Within DFT (PBEsol), Sr2Y2Au2SeS5 (No. 6) is found to have a mixing energy relative to SrYAuSe3 and SrYAuS3 in the P21/m structure of 17.31 meV/atom.